- amorphous InGaZnO_x (In/Ga/Zn molar ratio 3/1/1), O atom (bonded to 2 In and 1 Ga; 2.77 Å from the defect) at interstitial H (charge -1; as H on metal; nearest metals Zn at 1.7 Å, In at 1.9 Å, In at 3.0 Å, In at 3.3 Å and Ga at 3.4 Å): HSE06 on r2SCAN geometries (remark: such values missed their lab check; a learned potential made the glass; usually not the lowest form at this charge) C_Q (e²qQ/h) of ¹⁷O 5.10 MHz
- amorphous InGaZnO_x (In/Ga/Zn molar ratio 3/1/2), O atom (bonded to 1 Ga and 3 Zn; 2.96 Å from the defect) at an O vacancy (charge +2; the missing O was bonded to 1 In, 1 Ga and 2 Zn; nearest metals Zn at 2.6 Å, Zn at 2.9 Å, Ga at 3.1 Å, In at 3.1 Å and In at 3.4 Å): LAK on r2SCAN geometries (remark: such values missed their lab check; a learned potential made the glass; includes a lasting rearrangement of the glass) C_Q (e²qQ/h) of ¹⁷O 3.13 MHz
- amorphous InGaZnO_x (In/Ga/Zn molar ratio 1/3/2), O atom (bonded to 1 In and 2 Ga; 2.48 Å from the defect) at an O vacancy holding one H (charge -1; as H on metal; the missing O was bonded to 1 In, 1 Ga and 2 Zn; nearest metals Zn at 1.4 Å, Ga at 1.6 Å, Zn at 2.3 Å, In at 2.4 Å and Ga at 3.4 Å): r2SCAN (remark: such values missed their lab check; a learned potential made the glass; it may ionize in a larger cell; metals trap two of the electrons, and in HSE06 such forms are almost never as stable as charge +1) C_Q (e²qQ/h) of ¹⁷O 4.74 MHz, EFG asymmetry parameter η 0.84
- amorphous InGaZnO_x (In/Ga/Zn molar ratio 1/3/6), O atom (bonded to 1 In, 1 Ga and 2 Zn at 1.85 to 2.23 Å), non-defective cell, melt-quench realization 2: LAK on r2SCAN geometries (remark: such values missed their lab check; a learned potential made the glass) C_Q (e²qQ/h) of ¹⁷O 3.86 MHz
- low-density amorphous InGaZnO4 (5.24 g/cm³), O atom (bonded to 1 In, 1 Ga and 1 Zn; 3.01 Å from the defect) at an O vacancy holding two H (charge 0; as two H on metals; the missing O was bonded to 2 Ga and 2 Zn; nearest metals Ga at 1.8 Å, Zn at 2.1 Å, Ga at 2.7 Å, Zn at 2.7 Å and Zn at 3.6 Å): LAK on r2SCAN geometries (remark: such values missed their lab check; a learned potential made the glass; includes a lasting rearrangement of the glass; the sign means little, as η is near 1) C_Q (e²qQ/h) of ¹⁷O 3.71 MHz
- amorphous InGaZnO_x (In/Ga/Zn molar ratio 2/1/1), O atom (bonded to 1 Ga and 3 Zn; 3.64 Å from the defect) at an O vacancy (charge 0; the missing O was bonded to 1 In, 1 Ga and 1 Zn; nearest metals Zn at 1.5 Å, Ga at 1.7 Å, In at 2.1 Å, Ga at 2.9 Å and Zn at 3.5 Å): HSE06 on r2SCAN geometries (remark: such values missed their lab check; a learned potential made the glass) C_Q (e²qQ/h) of ¹⁷O 3.90 MHz
- amorphous gallium zinc oxide with an atomic Ga:Zn ratio of 1:5, O atom (bonded to 4 Zn; 2.96 Å from the defect) at interstitial H (charge -1; as H on metal; nearest metals Zn at 1.6 Å, Zn at 2.7 Å, Zn at 2.8 Å, Zn at 3.0 Å and Zn at 3.2 Å): r2SCAN (remark: such values missed their lab check; a learned potential made the glass; usually not the lowest form at this charge; includes a lasting rearrangement of the glass) C_Q (e²qQ/h) of ¹⁷O -1.36 MHz, EFG asymmetry parameter η 0.10
- amorphous Ga2O3, O atom (bonded to 3 Ga; 2.65 Å from the defect) at an O vacancy (charge 0; the missing O was bonded to 3 Ga; nearest metals Ga at 1.5 Å, Ga at 1.6 Å, Ga at 2.5 Å, Ga at 3.3 Å and Ga at 3.3 Å): LAK on r2SCAN geometries (remark: such values missed their lab check; a learned potential made the glass; the sign means little, as η is near 1) C_Q (e²qQ/h) of ¹⁷O -4.58 MHz
- amorphous InGaZnO_x (In/Ga/Zn molar ratio 5/1/3), O atom (bonded to 4 In at 2.13 to 2.28 Å), non-defective cell, melt-quench realization 4: r2SCAN with semicore states (remark: such values missed their lab check; a learned potential made the glass) C_Q (e²qQ/h) of ¹⁷O -1.04 MHz
- amorphous InGaZnO_x (In/Ga/Zn molar ratio 2/2/1), O atom (bonded to 2 In and 2 Zn at 1.97 to 2.27 Å), non-defective cell, melt-quench realization 1: HSE06 on r2SCAN geometries (remark: such values missed their lab check; a learned potential made the glass) C_Q (e²qQ/h) of ¹⁷O -1.70 MHz
- amorphous In-Zn oxide (In:Zn = 1:1), O atom (bonded to 2 In and 1 Zn; to 3 In and 1 Zn without the defect; 3.77 Å from the defect) at interstitial H (charge -1; as H on metal; nearest metals Zn at 1.6 Å, Zn at 1.8 Å, In at 2.6 Å, In at 2.8 Å and Zn at 3.2 Å): LAK on r2SCAN geometries (remark: such values missed their lab check; a learned potential made the glass; usually not the lowest form at this charge; includes a lasting rearrangement of the glass) C_Q (e²qQ/h) of ¹⁷O -3.04 MHz
- amorphous InGaZnO_x (In/Ga/Zn molar ratio 5/1/6), O atom (bonded to 2 In and 2 Zn at 1.90 to 2.25 Å), non-defective cell, melt-quench realization 4: HSE06 on r2SCAN geometries (remark: such values missed their lab check; a learned potential made the glass) C_Q (e²qQ/h) of ¹⁷O -2.57 MHz